Simulation summary

We ran r2SCAN on TaBiBa$_2$O$_6$ (space group C2/m) (+1% (100) biaxial strain) (remark: without LO-TO splitting) and found that its highest phonon wavenumber at q = 0 (without LO–TO splitting) is 762 cm⁻¹. When SrCsH$_2$F (space group P4/mmm) is calculated with r2SCAN (remark: without LO-TO splitting), the highest phonon wavenumber at q = 0 (without LO–TO splitting) is 1049 cm⁻¹. We ran r2SCAN on CuV$_3$Ta$_2$ (space group R$\bar{3}$m) (remark: without LO-TO splitting) and found that its highest phonon wavenumber at q = 0 (without LO–TO splitting) is 353 cm⁻¹. We ran r2SCAN on Pt$_2$CdZnMg$_2$O$_8$ (space group Imm2) (remark: without LO-TO splitting) and found that its highest phonon wavenumber at q = 0 (without LO–TO splitting) is 685 cm⁻¹. We ran PBEsol on BeHg3TeS3 (space group R3m) (-0.8% uniaxial strain along [1-100]) (remark: without LO-TO splitting) and found that its highest phonon wavenumber at q = 0 (without LO–TO splitting) is 509 cm⁻¹. When ZrGa2Al3 (space group P-4m2) is calculated with HSE06 (remark: without LO-TO splitting), the highest phonon wavenumber at q = 0 (without LO–TO splitting) is 337 cm⁻¹. We ran PBEsol on GeTiO$_4$ (space group Cc) (remark: without LO-TO splitting) and found that its highest phonon wavenumber at q = 0 (without LO–TO splitting) is 1003 cm⁻¹. We ran PET-MAD-S 1.6 (machine-learned potential) on In4BAs4Sb (space group R3m) (remark: without LO-TO splitting) and found that its highest phonon wavenumber at q = 0 (without LO–TO splitting) is 595 cm⁻¹. When Co$_2$Ca$_2$BSi (space group Immm) (-1% (100) biaxial strain) is calculated with PET-OMAD-S (machine-learned potential) (remark: without LO-TO splitting), the highest phonon wavenumber at q = 0 (without LO–TO splitting) is 823 cm⁻¹. We ran PBEsol on K2VI3F (space group Immm) (remark: without LO-TO splitting) and found that its highest phonon wavenumber at q = 0 (without LO–TO splitting) is 339 cm⁻¹. We ran r2SCAN on YIn$_2$Sc$_3$N$_6$ (space group P2/m) (remark: without LO-TO splitting) and found that its highest phonon wavenumber at q = 0 (without LO–TO splitting) is 645 cm⁻¹. When Pb4Cd2Se5Te (space group P-3m1) (+1.5% biaxial strain in the (0001) plane, other dimensions held) is calculated with HSE06 (remark: without LO-TO splitting), the highest phonon wavenumber at q = 0 (without LO–TO splitting) is 149 cm⁻¹.